Calculated properties

formula & symmetry & theory & mean nearest-neighbour (NN) distance of indium for a coordination number of 12 [Å] \\
\hline
Co2In3AgCu4 & Amm2 & PBEsol & 2.943 \\